According to scalar-relativistic ωB97M-V, an isolated neutral P–V atom pair (lowest electronic state found, relative to the separate atoms) (remark: not checked against measurements) has a two-body interaction energy at 1 Å separation of 65.70 eV, a two-body interaction energy at 1.1 Å separation of 40.55 eV, a two-body interaction energy at 1.2 Å separation of 25.50 eV, a two-body interaction energy at 1.3 Å separation of 15.91 eV, a two-body interaction energy at 1.4 Å separation of 9.287 eV and a two-body interaction energy at 1.5 Å separation of 4.717 eV.

According to r2SCAN, polar orthorhombic ZrO2 (space group 29) with cation-site Ga at 6.25% and compensating O vacancies on 1.56% of the O sublattice ((001) film at 0% biaxial strain, one quasi-random Zr30Ga2O63 cell, single domain, axis 1 the long one and 3 along the polarization as counted from fluorite) (remark: not checked against measurements) has an effective piezoelectric coefficient d33,f of a clamped film along the film normal of -2.97 pm/V.

At the B2GP-PLYP-D3(BJ)//ωB97X-D3(BJ) level, the gas-phase dissociative ionization e⁻ + IrCp(CO) → IrCp + CO⁺ + 2 e⁻ (remark: not checked against measurements; a ground state's spin is unsure) shows a thermodynamic threshold energy at 0 K of 17.11 eV.

At the r²SCAN+rVV10//rev-vdW-DF2 level, the reaction C2H2* → 2 CH* on Al/Sc-terminated Al3Sc(111) (remark: not checked against measurements) shows a surface reaction energy ΔE, each adsorbate in its own cell of 0.24 eV.

At the r²SCAN+rVV10 level, the reaction Ge-S + HF → Ge-F + H-S of one molecule with one Ge-S bond in a-GeS2 (at one 2.35 Å bond picked for a low transition state, with the attacked Ge bonded to 2 S, and the leaving S to 2 Ge at an angle of 83° to the bond) (remark: this method missed its lab check on reaction energies; a learned potential made the glass; the attacked bond doesn't fully break) shows a ΔG of reaction at 25 °C, 1 bar per gas of -0.13 eV, a ΔG of reaction at 400 °C, 1 bar per gas of 0.38 eV and a ΔG of reaction at 900 °C, 1 bar per gas of 1.04 eV.

At the r²SCAN+rVV10 level, orthorhombic Pca2_1 Hf0.5Zr0.5O2 with La and Al on 3.12% and 3.12% of the cation sites and compensating V_O on 1.56% of the O sites (stress-free, one quasi-random Hf15Zr15LaAlO63 cell, uniform polarization reversal with oxygen crossing the cation planes, through Pbcm) shows a volume per cation at the transition state of 32.87 Å^3 and a calculated bandgap energy (at the transition state) of 3.96 eV.

At the B2GP-PLYP-D3(BJ)//ωB97X-D3(BJ) level, the gas-phase dissociative electron attachment e⁻ + CuCl(PF3) → CuCl + PF3⁻ (remark: not checked against measurements) shows a thermodynamic threshold energy at 0 K of 2.07 eV.

According to DD-r²SCAN, a vacancy on the silicon sublattice in zinc-blende SiGe (an ordered alloy, in its lowest form at each charge) (remark: the spin is unsure; not checked against measurements) has a (+/0) donor level above the valence band of 0.14 eV, a ∂(ε(+1/0) − E_VBM)/∂P of -58 meV/GPa and a pressure coefficient of EC − ε(+1/0) of 42 meV/GPa.

At the a collision-limit estimate on PBE0-D3(BJ) level, the gas-phase reaction LaEt3 → LaEt2 + Et (remark: not checked against measurements) shows an upper bound on log10(k∞/s⁻¹) at 200 °C of -8.0, an upper bound on log10(k∞/s⁻¹) at 300 °C of -3.1 and an upper bound on log10(k∞/s⁻¹) at 400 °C of 0.3.

At the r²SCAN on r²SCAN+rVV10 geometries level, the adsorbed product of the step O-H* + MoO2Cl2 → O-MoO2Cl* + HCl on hydroxylated monoclinic ZrO2(001) surface (7.5 bridging OH/nm²) (coverage 0.93 per nm²) (remark: the product may have lower forms) shows an E_vac(with adsorbate) − E_vac(without adsorbate) of 0.68 eV.

According to r2SCAN, a Ga atom (with a share of the trapped electrons; neighbours O at 1.84, 1.85 and 1.98 Å; nearest metal Ga at 2.51 Å; 1.45 Å from the defect) at an O vacancy (charge 0; the missing O was bonded to 2 Ga and 2 Zn; nearest metals Ga at 1.4 Å, Ga at 1.6 Å, Zn at 2.3 Å, Zn at 2.8 Å and Zn at 2.9 Å) in a-GaZnO (Ga:Zn = 1:1) (remark: a learned potential made the glass) has an additional s electron count in the atom's sphere compared with its defect-free value of 0.06.

At the HSE06-D3//r²SCAN+rVV10 level, benzaldehyde adsorbed on amorphous Si3N4 with 4.3 NH2 and 4.3 NH per nm² (coverage 0.86 per nm², intact) (remark: not checked against measurements; one small patch, and a learned potential made the glass; the surface is metastable, as it has a lower form; at best metastable, as a reacted form is lower in r2SCAN+rVV10) shows an adsorbate binding energy Eb (more negative = stronger binding) of -0.87 eV.